DFT results

* AgBC4N4 in P-43m, at 6 GPa: TASK (remark: doubtful) hole effective mass m_h* harmonically averaged over directions 3.384 m0
* CsF6LiZr in P312: DFT-r2SCAN hole effective mass m_h* harmonically averaged over directions 2.394 m0
* strontium tin oxide in Imma: DFT-r2SCAN (remark: doubtful) hole effective mass m_h* harmonically averaged over directions 1.667 m0
* BiPS4Te2 in P1, pressurized to 2 GPa: DFT-PBEsol (remark: doubtful: the cells may differ in a second way, such as a distortion that only some of them made, so their differences needn't come from the stated change) hole effective mass m_h* harmonically averaged over directions 0.434 m0
* C5H5NO3S in P2_1/c, pressurized to 4 GPa: TASK (remark: doubtful) hole effective mass m_h* harmonically averaged over directions 6.486 m0
* Ag2HfO6S in Fm-3m, pressurized to 5 GPa: HLE17 hole effective mass m_h* harmonically averaged over directions 2.359 m0
* NiO in R-3m, +1.5% uniaxial strain along [1-100], other dimensions held: PBEsol+U hole effective mass m_h* harmonically averaged over directions 0.960 m0, highest spin moment of any atom 1.722 μB, E_strain 1.778 meV atom⁻¹, uniaxial tensile stress (negative in compression) 5.027 GPa [observed: unstrained NiO (NaCl type, rhombohedrally distorted, R-3m): ordered moment 1.8 μB (for Ni); unstrained NiO (rocksalt, Fm-3m): hole mass 6 m_e]
* CdPb4S3Se2 in I4/mmm: TASK hole effective mass m_h* harmonically averaged over directions 0.230 m0
* BGaIn2NP3 in P1, -2% isotropic strain within the (010) plane: DFT-r2SCAN hole effective mass m_h* harmonically averaged over directions 0.183 m0, E_strain 9.468 meV atom⁻¹, average in-plane stress (σ_xx + σ_yy)/2 (tensile > 0) -4.308 GPa
* C7H7NO2S4 in P2_1/c, pressurized to 3 GPa: r²SCAN+D3(BJ) (remark: doubtful) hole effective mass m_h* harmonically averaged over directions 4.617 m0
* CGeSiSn in I2_12_12_1, uniaxial [010] strain of +2%: DFT-r2SCAN hole effective mass m_h* harmonically averaged over directions 0.452 m0, E_strain 3.299 meV atom⁻¹, uniaxial tensile stress (negative in compression) 3.041 GPa
* BaAgPO4 in P-421m: vdW-DF-C09 (remark: doubtful: it relaxed to a cell whose proportions differ from the given one's by over 8%) hole effective mass m_h* harmonically averaged over directions 8.890 m0, relative energy E_rel (reference: I-4 ordering) 58.45 meV atom⁻¹
* NiAs-type BaO in P63/mmc, at 4 GPa: DFT-HSE06 (remark: doubtful: two programs disagree under PBEsol) hole effective mass m_h* harmonically averaged over directions 1.017 m0
* BGaN2 in Aem2, pressurized to 1 GPa: rev-vdW-DF2 (remark: doubtful) hole effective mass m_h* harmonically averaged over directions 1.178 m0
* RbNbCl6 in C2/m, on the lattice of RbVCl6: DFT-r2SCAN (remark: doubtful) hole effective mass m_h* harmonically averaged over directions 1.438 m0
* F6HgMgNa2 in R3, R3 atomic arrangement with 77% mixed pairs: vdW-DF (remark: doubtful) hole effective mass m_h* harmonically averaged over directions 5.023 m0